Calculated properties

Task: estimate the hybrid DFT (HSE06) result for N on O's site near the interface of amorphous Al2O3 on amorphous InGa3Zn2O8 (6.3 Å into the amorphous InGa3Zn2O8 from interface 1) (remark: one site in one model; a metastable level; the glass itself may hold the carrier; this method missed its lab check).
Answer: transition level above valence band of amorphous InGa3Zn2O8 (+1/0) 2.35 eV and transition level above valence band of amorphous InGa3Zn2O8 (0/-1) 1.99 eV

Task: estimate the TASK result for interstitial O atom in the vicinity of the a-HfO₂/a-InGa₃Zn₂O₈ interface (0.4 Å into the amorphous InGa3Zn2O8 from interface 2, bonded to 1 Ga + 1 Hf + 1 O at charge 0, bonded to 1 Ga + 2 Hf + 1 Zn at charge -2) (remark: one site in one model; a metastable level in HSE06; the glass itself may hold the carrier; the same calculation in HSE06 missed its lab check).
Answer: transition level above valence band of amorphous InGa3Zn2O8 (-1/-2) 0.64 eV